| Compound | System | Method | Remark | C_Q(⁷¹Ga) [MHz] |
|---|---|---|---|---|
| amorphous InGaZnO4 with a low mass density of 5.53 g cm⁻³ | Ga atom (bonded to 4 O; 3.35 Å from the defect) at interstitial H (charge -1; as H on metal; nearest metals Zn at 1.7 Å, In at 1.9 Å, Zn at 3.0 Å, Ga at 3.3 Å and Ga at 3.5 Å) | LAK on r2SCAN geometries | such values missed their lab check; a learned potential made the glass; usually not the lowest form at this charge | -22.0 |